DFT results

TASK run on O₆SnSr₂Zr (space group C2/m, no. 12) (remark: doubtful) finished: hole effective mass m_h* harmonically averaged over directions = 1.830 m_0